Calculated properties

According to DFT-PBEsol, the (110) surface of MoGeSi [C2/m] (6.0 Å film) has a mean distance to the nearest neighbour of 2.539 Å, a distance between the film's outermost nuclei of 4.895 Å and a shortest distance between two atoms of 2.500 Å.